DFT results

We ran a photodiode's simulation (drift-diffusion, with HSE06's gap and AMSET on r²SCAN's bands) on chalcopyrite SnBeP<sub>2</sub> (wavelength: 450, thickness: 1000, diameter: 30, bias: 2, gap: HSE06, bands: semilocal) and found that its photodiode cut-off frequency is 24.21 GHz, its quantum efficiency at a wavelength of 450 nm is 99 %, its efficiency-bandwidth product is 24.03 GHz and its saturation current density J<sub>sat</sub> is 2482.3 A/cm². We ran a photodiode's simulation (drift-diffusion, with r²SCANh's gap and AMSET on r²SCAN's bands) on PbMg7Zn24O32 (P1) (wavelength: 470, thickness: 1000, diameter: 30, bias: 2, gap: own, bands: semilocal) and found that its photodiode cut-off frequency is 5.27 GHz, its quantum efficiency at a wavelength of 470 nm is 98 %, its efficiency-bandwidth product is 5.16 GHz and its saturation current density J<sub>sat</sub> is 244.4 A/cm².